Calculated properties

* calcium nickel palladium oxide Ca₂NiPdO₆ [R-3, no. 148], ordered R-3 structure with 100% unlike-atom pairs: DFT-PBEsol calculated band gap 0.90 eV
* ruthenium palladium iridium silicide RuPd₃Ir₂Si₃ [Amm2, no. 38]: DFT-r2SCAN density of states within about 0.2 eV of the Fermi level 0.511 states/eV per atom, shear modulus (Hill average) 66.80 GPa, Young's modulus (Hill average) 182.2 GPa, Poisson's ratio (Hill average) 0.363, longitudinal speed of sound in a polycrystal 5.170 km/s, transverse speed of sound in a polycrystal 2.395 km/s
* Co8NiAg [P3m1]: PBEsol+DMFT largest lasting moment of a d shell in the paramagnet 0.893 μB, largest instantaneous moment of a d shell 1.642 μB, mass enhancement of the quasiparticles 2.217
* K2InH5 [P4/mmm]: vdW-DF-cx volume 17.7 Å³ per atom
* hafnium tantalum nitride Hf₃Ta₅N₈ [Amm2, no. 38]: DFT-PBEsol (remark: without LO-TO splitting) highest zone-center phonon frequency 668 cm⁻¹
* intermetallic Pt₅Ni [P4/mmm, no. 123], spins antiparallel between neighbouring (110) planes: HISS (remark: doubtful) net magnetic moment 0.00 μB per atom
* intermetallic Au₃Li₇ [C2/m, no. 12]: DFT-HSE06 formation energy -0.39 eV per atom
* intermetallic MnFeCo₃Ni₃ [C2/m, no. 12]: DFT-HSE06 net magnetic moment 1.86 μB per atom
* magnesium copper indium sulfide MgCu₂In₂S₅ [P1, no. 1], P1-ordered: PET-OMat-S (machine-learned potential) transverse speed of sound in a polycrystal 2.373 km/s, elastic Debye temperature 282.5 K
* C10H10F6IN2P [C2/m], -1.5% biaxial strain in the (100) plane, other dimensions held: rVV10 energy relative to the unstrained cell 0.430 meV/atom, mean in-plane stress, positive in tension -0.389 GPa
* YV2O6 [P-31m]: PET-OMat-S (machine-learned potential) lowest optical phonon at the zone centre (negative if imaginary) -1266 cm⁻¹
* In1 Mg1 O6 Sc1 Si1 [R3, no. 146]: mBJ calculated smallest direct gap 5.459 eV
* intermetallic WRuCo [P6₃/mmc, no. 194]: DFT-r2SCAN calculated band gap 0.00 eV
* Co4 Fe4 Ga4 Nb1 Ta3 [P-43m, no. 215], ε_biax = -3% in the (111) plane: DFT-PBEsol density of states within about 0.4 eV of the Fermi level 0.608 states/eV per atom, spin polarisation near the Fermi level 46.93 %, largest spin moment on one atom 0.567 μB, mean in-plane stress, positive in tension -13.99 GPa
* intermetallic Nb₅Cr [P4/mmm, no. 123]: MACE-MPA-0 (machine-learned potential) (remark: without LO-TO splitting) highest zone-center phonon frequency 227 cm⁻¹
* Zr2Pd2InP [I-42d]: PET-OMAD-S (machine-learned potential) bulk modulus 132 GPa